| formula | case | method | remark | result |
|---|---|---|---|---|
| Σ5 (310)[001] symmetric tilt grain boundary in bcc Mo | uniaxial strain normal to the GB at 0 K (transverse lattice clamped), 52-site supercell, 5.2 Å minimum lateral extent, 13 Å between boundaries, 520 eV cutoff, strain measured from the clean bicrystal | DFT (r2SCAN) | - | length of the most elongated Mo–Mo bond at the maximum stress 2.85 Å; radius of the largest void, to the nearest nucleus, at the highest stress 2.2 Å; largest in-plane relative displacement of adjacent atoms at the maximum stress 0.1 Å |
| polar orthorhombic HfO2 (Pca2₁) with N on 3.12% of anion sites, charge-compensated by vacancies on 1.56% of O sites | biaxially strained (0%) (001) film, Hf32O61N2 cell, single-domain polarization reversal passing through the tetragonal phase | HSE06 on r2SCAN+rVV10 geometries | not checked against measurements | energy barrier to polarisation reversal, ΔE_b 71.3 meV per formula unit |